First-principles data

O-covered Mo(110) (0.50 ML, threefold sites, 2×1), surface Mo atom (bonded to 2 O and 10 Mo, and to O of the adsorbate; 1.1 Å below the adsorbate-free surface's top heavy atom) beside intact adsorbed butanal, coverage 0.89 per nm² / RPBE ΔSCF on r2SCAN+rVV10 geometries (remark: its lab check passed, but had no case like this) / core-level Mo 3d5/2 binding energy (from the Fermi level, calibrated to one measured line): 228.35 eV / core-level Mo 3d5/2 binding-energy shift (relative to the substrate's own line): 0.46 eV